Simulation summary

[r2SCAN-D4//ωB97X-D3(BJ)] gaseous AuCl(PMe3), name: chloro(trimethylphosphine)gold (remark: not checked against measurements; the ion is at best metastable): anion vertical detachment energy (the anion is in loosely held pieces) = 2.71 eV